DFT results

As1 Co1 Hf1 Zr1, (100) film, ~10 Å thick, indexed on the ordered crystal's axes, outermost As replaced by Sb by GGA-PBEsol → nearest-neighbor distance averaged over all atoms 2.544 angstrom, vertical distance between the top and bottom atoms 9.405 angstrom, shortest interatomic distance between a substituted site and the remainder of the film 2.635 angstrom
orthorhombic Ca1 Ir1 Mg2 [Cmcm], (100) surface, slab thickness = 10.6 Å by r2SCAN meta-GGA → nearest-neighbor distance averaged over all atoms 2.713 angstrom, extent of the slab's atomic coordinates along the surface normal 8.433 angstrom, smallest interatomic separation 2.596 angstrom